Compound; Case; Theory; Remark; Spring constant along the B–C axis for each of the 2 nearest C atoms [eV/Å²]; k_stretch(B–C) for the 3rd nearest C [eV/Å²]; Bond-stretching force constant k between B and its 4th closest C atom [eV/Å²]
diamond (C); B at a substitutional site (B_C), electrically neutral, paramagnetic with 1 unpaired e⁻; PBEsol; "its small supercell probably lowers the symmetry; rough, as its electronic state depends on the k-points; the force constants are rough; sensitive to a small gap between the defect's levels"; 8.1; 9.9; 13.3